{"formula": "Ti3CuN2", "sg": "P6_3/mmc", "xc": "GGA-PBEsol", "incompressibility [GPa]": 194}
{"formula": "Pt6In2N", "sg": "Fm-3m", "xc": "PET-OMat-S (machine-learned potential)", "remark": "doubtful: the cell is unstable against strain in DFT", "incompressibility [GPa]": 183}
{"formula": "ordered Mg0.25Cd0.75O", "sg": "P-43m", "xc": "r²SCAN", "incompressibility [GPa]": 112}
{"formula": "LaO2", "sg": "C2/m", "xc": "GGA-PBEsol", "incompressibility [GPa]": 131}